DFT results

r2SCAN gives a Ta substitutional on Zr (Ta_Zr) in rock salt zirconium monocarbide (Fm-3m) (sublattice concentration 1/16) a lattice parameter a of 4.695 Å, an average distance from the dopant site to its 6 nearest neighbors of 2.287 Å and a change in average atomic volume of -1.120 %.

PBEsol predicts that HfSiO4 (Cmmm) has a lattice parameter a of 6.329 Å, a lattice parameter b of 6.501 Å, a lattice parameter c of 2.945 Å, a crystallographic density D_x of 7.414 g cm⁻³, an average nearest-neighbour interatomic distance of 1.848 Å and a minimum nearest-neighbour distance of 1.768 Å. As measured, HfSiO4 (hafnon (zircon type), I41/amd) has a density of 6.97 g/cm³.

r2SCAN+D3(BJ) predicts that a P substitutional on S (P_S) (site 1 of 2) in ordered MoS0.5Se1.25Te0.25 (P3m1) (sublattice concentration 1/6) has a lattice parameter a of 3.302 Å, a lattice parameter c of 25.75 Å, an average distance from the dopant site to its 3 nearest neighbors of 2.418 Å and a change in average atomic volume of -0.466 %.

PBEsol predicts that HfNbO4 (P-4m2) has a lattice parameter a of 3.546 Å, a lattice parameter c of 5.043 Å, a crystallographic density D_x of 8.782 g cm⁻³, an average nearest-neighbour interatomic distance of 2.050 Å and an average distance between Hf and its 4 nearest neighbours of 2.061 Å.

r2SCAN predicts that a Hf substitutional on Nb (Hf_Nb) in Ta2NbIr (Fm-3m) (sublattice concentration 1/8) has a lattice parameter a of 6.447 Å, an average distance from the dopant site to its 8 nearest neighbors of 2.819 Å and a change in average atomic volume of 0.357 %.

r2SCAN predicts that Pt2GeSi (Pm) has a lattice parameter a of 8.315 Å, a lattice parameter b of 3.647 Å and a lattice parameter c of 8.327 Å.

PBE gives a Co substitutional on Pd (Co_Pd) in palladium ditelluride (Pa-3) (sublattice concentration 1/8) a lattice parameter a of 6.636 Å, an average distance from the dopant site to its 6 nearest neighbors of 2.593 Å and a change in average atomic volume of -1.860 %.

PBE predicts that Be2Cu (Fd-3m) has a lattice parameter a of 6.005 Å. Measurements on it find a = 5.95 Å (Cu2Mg type (C15)).